rSCAN run on HfPtZn (P-62m) (remark: doubtful: it includes the strain energy of another functional's geometry) finished: ΔE_f = -0.9 eV per atom
DFT (PBEsol) run on MgRh2CuB (P4/mmm) finished: ΔE_f = -0.3 eV per atom
PBEsol+D3(BJ) run on CdSb2S4 (C2/m) (remark: doubtful: it includes the strain energy of another functional's geometry) finished: ΔE_f = -0.4 eV per atom
WC run on Si5C3Ge2 (I-4m2) finished: ΔE_f = 0.2 eV per atom
r2SCAN meta-GGA run on TiAlNb2O8 (C222) finished: ΔE_f = -3.0 eV per atom
r²SCAN+rVV10 run on ZrSnS3Te (P3m1) finished: ΔE_f = -1.0 eV per atom
r2SCAN meta-GGA run on BeMgCd2Se4 (P-42m) finished: ΔE_f = -0.9 eV per atom
r2SCAN meta-GGA run on KAg2PS4 (I-42m) finished: ΔE_f = -0.6 eV per atom
BLYP run on Cu2ZnBr4 (I-42m) finished: ΔE_f = -0.6 eV per atom
HSE06 hybrid DFT run on Be2Ge2P3Sb (C2) finished: ΔE_f = -0.2 eV per atom
mBEEF run on NiRhAl3 (Cmcm) finished: ΔE_f = -0.8 eV per atom
HSE06 hybrid DFT run on Au2In2SnSb (P-4m2) finished: ΔE_f = -0.1 eV per atom
r2SCAN meta-GGA run on NaBiSn2O6 (Imm2) finished: ΔE_f = -1.7 eV per atom
DFT (PBEsol) run on SnSi4C5 (Imm2) finished: ΔE_f = 0.0 eV per atom
r2SCAN meta-GGA run on PbZn3Se3Te (R3m) finished: ΔE_f = -0.6 eV per atom
vdW-DF3-opt2 run on Al4PAs2Sb (P-42m) finished: ΔE_f = -0.4 eV per atom